Compound; Symmetry; Theory; Strong-absorption edge at α = 10 × 10⁴ cm⁻¹ [eV]; Reflectance (589 nm) [%]; Refractive index at 589 nm; Imaginary part of the refractive index at 589 nm; Refractive index at 193 nm; Imaginary part of the refractive index at 193 nm
YScO4; Cm; DFT (PBEsol); 4.095; 14.94; 2.260; 0.000; 2.610; 1.171